- diamond cubic Si [Fd-3m], Te on Si's site next to a vacancy of Si, charge -1, spin 1/2, about Cs symmetry, nucleus: Si with 4 Si at 2.36 Å, 4.01 Å from the atom with the most spin, mean of 2 alike: PBEsol on HSE06 geometries (remark: the isotropic part lacks core polarization) isotropic ²⁹Si hyperfine coupling a -10.0 MHz, axial ²⁹Si hyperfine coupling b (A∥ = a + 2b) -2.41 MHz
- β-silicon nitride [P63/m], Ge substitutional on Si, charge -1, spin 1/2, about Cs symmetry, nucleus: Si with 4 N at 1.71 to 1.74 Å, 5.88 Å from the atom with the most spin, mean of 2 alike: r²SCAN on HSE06 geometries (remark: this charge is never the stable one; the isotropic part lacks core polarization) isotropic ²⁹Si hyperfine coupling a -16.5 MHz, axial ²⁹Si hyperfine coupling b (A∥ = a + 2b) -0.82 MHz
- Si2N2O [Cmc21], C on N's site, charge 0, spin 1/2, about C1 symmetry, nucleus: Si with 1 O at 1.62 Å and 3 N at 1.71 to 1.73 Å, 4.42 Å from the atom with the most spin: DD-PBE0 on HSE06 geometries (remark: the isotropic part lacks core polarization) isotropic ²⁹Si hyperfine coupling a -5.18 MHz, axial ²⁹Si hyperfine coupling b (A∥ = a + 2b) -0.56 MHz
- α-quartz silicon dioxide [P3221], F substitutional on O neighboring H in an interstitial position, charge +1, spin 1/2, about C1 symmetry, nucleus: Si with 3 O at 1.57 to 1.59 Å and 1 F at 1.79 Å, 1.98 Å from the atom with the most spin: r²SCAN on HSE06 geometries (remark: this charge is never the stable one; the isotropic part lacks core polarization) isotropic ²⁹Si hyperfine coupling a 21.8 MHz, axial ²⁹Si hyperfine coupling b (A∥ = a + 2b) -2.71 MHz
- 4H-silicon carbide [P63mc], Cl substitutional on C neighboring a missing C atom, 4H polytype, charge +2, spin 1/2, on the quasi-cubic site of C and the quasi-cubic site of C, about C1 symmetry, nucleus: Si with 4 C at 1.88 to 1.89 Å, 6.25 Å from the atom with the most spin: DFT-HSE06 (remark: the isotropic part lacks core polarization) isotropic ²⁹Si hyperfine coupling a -15.8 MHz, axial ²⁹Si hyperfine coupling b (A∥ = a + 2b) -2.37 MHz
- zinc blende SiGe, F in an interstitial position, an ordered alloy, charge 0, spin 1/2, about Cs symmetry, nucleus: Si with 4 Ge at 2.40 to 2.41 Å, 5.99 Å from the atom with the most spin, mean of 6 alike: r²SCAN on HSE06 geometries (remark: this charge is never the stable one; the isotropic part lacks core polarization) isotropic ²⁹Si hyperfine coupling a -12.1 MHz, axial ²⁹Si hyperfine coupling b (A∥ = a + 2b) -0.62 MHz
- hafnium orthosilicate (HfSiO4) [I41/amd], N substitutional on O, charge +3, spin 1, about C1 symmetry, nucleus: Si with 4 O at 1.58 to 1.77 Å, 2.4 Å from the atom with the most spin: DD-PBE0 on HSE06 geometries (remark: this charge is never the stable one; a lower, rearranged state exists; the isotropic part lacks core polarization) isotropic ²⁹Si hyperfine coupling a -20.6 MHz, axial ²⁹Si hyperfine coupling b (A∥ = a + 2b) -2.32 MHz